Computed values

Calculations on a neutral Nb monovacancy (V(Nb)) (14-fold site) in Nb3In (space group P4/mmm, tetragonal) (cell size N_atoms = 32) with SOGGA yield a density of states within about 0.4 eV of the Fermi level of 0.742 states/eV per atom.
Calculations on Sn replacing Ga (Sn(Ga)) (site 1 of 3) in Y2Cu3InGa4 (space group C222, orthorhombic) (1 in every 12 substituted) with BEEF-vdW yield a density of states within about 0.4 eV of the Fermi level of 0.357 states/eV per atom.
With DFT (LDA), we obtain for a neutral Te monovacancy (V(Te)) (3-fold site) in GeBiTe3 (space group P-1, triclinic) (cell size N_atoms = 30) a density of states within about 0.4 eV of the Fermi level of 0.517 states/eV per atom.
With DFT (PBEsol), we obtain for a neutral Pd-on-Ge antisite defect (Pd(Ge)) (site 2 of 3) in Y2Pd3RhGe4 (space group P-4m2, tetragonal) (cell size N_atoms = 40) a density of states within about 0.4 eV of the Fermi level of 0.504 states/eV per atom.
Calculations on As substituting for O (site 2 of 2) in Nb4O5 (space group P42/nmc) (1 in 20) with DFT (PBEsol) yield a density of states within about 0.4 eV of the Fermi level of 0.324 states/eV per atom.
With DFT (r2SCAN), we obtain for LaAuZn2Si (space group C2, monoclinic) a density of states within about 0.4 eV of the Fermi level of 0.344 states/eV per atom.
With r2SCAN+rVV10, we obtain for Sc3Ni7P4 (space group C2/m) a density of states within about 0.4 eV of the Fermi level of 0.579 states/eV per atom.
Calculations on a neutral Al vacancy (site 3 of 3) in MgLa2Zn3Al4 (space group P-4m2) (30-atom cell) with DFT (PBEsol) yield a density of states within about 0.4 eV of the Fermi level of 0.442 states/eV per atom.
Calculations on ScTiSnN (space group P-3m1) with hybrid DFT (HSE06) yield a density of states within about 0.4 eV of the Fermi level of 0.371 states/eV per atom.
With DFT (PBEsol), we obtain for a neutral interstitial O atom (O(i)) in Ta4Nb4CN3 (space group P3m1, trigonal) (cell size N_atoms = 48) a density of states within about 0.4 eV of the Fermi level of 0.404 states/eV per atom.
With r2SCAN+D3(BJ), we obtain for Ta2WMoSe8 (space group P3m1) a density of states within about 0.4 eV of the Fermi level of 0.339 states/eV per atom.
With r2SCAN+SOC, we obtain for a neutral Sc-on-Ga antisite (site 1 of 3) in Sc4Ga3Ge (space group Pmm2) (32-atom cell) a density of states within about 0.4 eV of the Fermi level of 0.676 states/eV per atom.
Calculations on LaAuGa2 (space group R-3m, rhombohedral) with DFT (PBEsol) yield a density of states within about 0.4 eV of the Fermi level of 0.471 states/eV per atom.
With OFR2, we obtain for a neutral Mg-on-Sc antisite defect (Mg(Sc)) in MgY2Sc (space group P4mm, tetragonal) (cell size N_atoms = 32) a density of states within about 0.4 eV of the Fermi level of 1.393 states/eV per atom.
With r2SCAN+rVV10, we obtain for Zn replacing Cu (Zn(Cu)) in LaCu2Sb2S2O4 (space group Fmmm, orthorhombic) (1 in every 6 substituted) a density of states within about 0.4 eV of the Fermi level of 0.285 states/eV per atom.
With rVV10, we obtain for Pt3Al (space group I4/mcm) a density of states within about 0.4 eV of the Fermi level of 0.510 states/eV per atom.
Calculations on Zn substituting for Ga in AgCu2GaS4 (space group Pmn21) (1 in 4) with r2SCAN+SOC yield a density of states within about 0.4 eV of the Fermi level of 0.670 states/eV per atom.
With DFT (r2SCAN), we obtain for Hf3Zr2Nb2N7 (space group R3m, rhombohedral) a density of states within about 0.4 eV of the Fermi level of 0.335 states/eV per atom.
With DFT (LDA), we obtain for La replacing Y (La(Y)) in Y2ZrN3 (space group I4/mmm, tetragonal) (1 in every 10 substituted) a density of states within about 0.4 eV of the Fermi level of 0.194 states/eV per atom.
Calculations on a neutral Hf monovacancy (V(Hf)) (site 4 of 4) in Hf4PtSe6Te4 (space group P3m1, trigonal) (cell size N_atoms = 45) with MS-B86bl yield a density of states within about 0.4 eV of the Fermi level of 0.183 states/eV per atom.
With DFT (PBEsol), we obtain for Sc4V3FeO12 (space group P-1) a density of states within about 0.4 eV of the Fermi level of 0.466 states/eV per atom, a spin polarisation near the Fermi level of 87.23 % and a largest spin moment on one atom of 1.385 μB.
Calculations on a neutral B monovacancy (V(B)) in Hf4BN3 (space group Pm-3m, cubic) (cell size N_atoms = 32) with DFT (PBEsol) yield a density of states within about 0.4 eV of the Fermi level of 0.280 states/eV per atom.
Calculations on a neutral N monovacancy (V(N)) (site 3 of 3) in Hf4Zr2CN5 (space group C2/m, monoclinic) (cell size N_atoms = 36) with HSEsol yield a density of states within about 0.4 eV of the Fermi level of 0.247 states/eV per atom.
With hybrid DFT (HSE06), we obtain for a neutral Mg monovacancy (V(Mg)) in Mg2ScZn9 (space group C2/m, monoclinic) (cell size N_atoms = 36) a density of states within about 0.4 eV of the Fermi level of 0.286 states/eV per atom.